First-principles data

Task: estimate the r2SCAN meta-GGA result for AgK4Rb3F8 (space group C2/m, monoclinic).
Answer: energy above hull 32 meV/atom, cohesive energy 3.63 eV/atom and density 3.58 g/cm³